Computed values

formula & space group & functional & remark & ω$_{max}$(Γ) [cm⁻¹] \\
\hline
cubic Pd$_3$In & Pm$\bar{3}$m & LDA & without LO-TO splitting & 212 \\
CoAlSi & P21/m & PBEsol & without LO-TO splitting & 458 \\
rhombohedral KCa$_2$InCl$_6$ & R3 & r²SCAN & without LO-TO splitting & 257 \\
rhombohedral SrZnAsI & R$\bar{3}$m & rVV10 & without LO-TO splitting & 189 \\